orthorhombic ordered Zr0.5Ti1.5Ge (space group Fmm2, orthorhombic), +0.8% uniaxial strain along [100] by GGA-PBEsol => density of electronic states g(E) within roughly 0.2 eV on either side of the Fermi level 0.636 states/eV per atom, strain energy per atom 0.757 meV per atom, uniaxial stress (tension positive) 1.599 GPa
Ni7Ge (space group P-6m2), +3.6% biaxial strain in the (0001) plane, other dimensions held by rVV10 => density of electronic states g(E) within roughly 0.2 eV on either side of the Fermi level 1.695 states/eV per atom, spin polarization around the Fermi energy -69.20 %, maximum local spin moment 0.686 Bohr magnetons, strain energy per atom 35.52 meV per atom, ⟨σ∥⟩ (tension positive) 12.43 GPa
tetragonal Ir4LaCaAs4 (space group P4/mmm, tetragonal), +4.5% biaxial strain in the (001) plane, other dimensions held by EV93 => density of electronic states g(E) within roughly 0.2 eV on either side of the Fermi level 0.661 states/eV per atom
tetragonal NiCoRu4Ta2 (space group P4/mmm, tetragonal) by r2SCAN+rVV10 => density of electronic states g(E) within roughly 0.2 eV on either side of the Fermi level 0.945 states/eV per atom
B2 ruthenium monosilicide by DFT-LDA => density of electronic states g(E) within roughly 0.2 eV on either side of the Fermi level 0.128 states/eV per atom
Fe4Pt4Ni (space group I4/mmm) by HSE => density of electronic states g(E) within roughly 0.2 eV on either side of the Fermi level 0.403 states/eV per atom, spin polarization around the Fermi energy -45.51 %, maximum local spin moment 3.411 Bohr magnetons
RuCo6Ag3 (space group P3m1), +3.6% uniaxial strain along [1-100], other dimensions held by r²SCAN => density of electronic states g(E) within roughly 0.2 eV on either side of the Fermi level 0.750 states/eV per atom, spin polarization around the Fermi energy -42.10 %, maximum local spin moment 1.960 Bohr magnetons
inverse Heusler CoFe2Ge by r²SCAN => density of electronic states g(E) within roughly 0.2 eV on either side of the Fermi level 0.671 states/eV per atom, mean magnitude of the group velocity on the Fermi surface 3.624 10⁵ m/s, spin polarization around the Fermi energy -38.64 %, maximum local spin moment 2.815 Bohr magnetons